Calculated properties

Within HISS, WGeSi (C2/m, no. 12) is found to have a theoretical band gap of 0.00 eV. When unstrained ZnSnP2 (chalcopyrite, I-42d) is measured, the band gap is 1.45 eV. Within HSE06, chalcopyrite ZnSnP₂ (+2% (001) biaxial strain) is found to have a theoretical band gap of 1.55 eV. YAlF6 (Fm-3m) was studied in HSE06, where its theoretical band gap equals 9.56 eV. Ba₃SrN₄Br₂ (P1, no. 1) was studied in GGA-PBEsol, where its theoretical band gap equals 0.00 eV. Within GGA-PBEsol, Ba₂LaNbO₆ (C2/m, no. 12) (uniaxial strain ∥ [100]: -2%) is found to have a theoretical band gap of 3.08 eV. Within HSE06, CuHg2GaS4 (I-4) is found to have a theoretical band gap of 1.02 eV. HfSnSe₄ (P2/m, no. 10) was studied in HSEsol, where its theoretical band gap equals 0.00 eV. Within MGGAC, Bi₂STeCl₂ (P3m1, no. 156) (uniaxial ε_[0001] = +2%, ε_⊥ = 0) is found to have a theoretical band gap of 1.62 eV.